Formula, Symmetry, Theory, Result
tetragonal Sr3Ru2O7, -, PW91, net magnetization 0.33 μB per atom
cubic cesium potassium indium iodide Cs2KInI6, "Fm-3m, no. 225", PBE0@PBE, computed minimum direct energy gap 2.909 eV